First-principles data

1. Ga4SeS3 in #164, ordered, space group P-3m1, 17% unlike pairs: GLLB-SC (remark: doubtful) electron effective mass m* 0.23 m0
2. CdZnS2 in P3m1, -1.2% biaxial strain in the (10-10) plane: DFT (r2SCAN) electron effective mass m* 0.18 m0